Within B3LYP-D4/C-PCM with 12 explicit outer waters, aqueous [AuBr(H2O)] (linear, singlet) is found to have an average first-shell Au–Br distance of 2.423 Å, an average Au–O_w bond distance of 2.092 Å, a count of donated hydrogen bonds to outer-sphere water of 2 and a number of hydrogen bonds donated to the solute by outer-shell water molecules of 2.